Computed values

WMoN2 (No. 156), neutral N vacancy (next to 3 Mo and 1 W), pure-element reservoirs, 36-atom supercell | PET-OMat-S (machine-learned potential) | defect formation energy 1.53 eV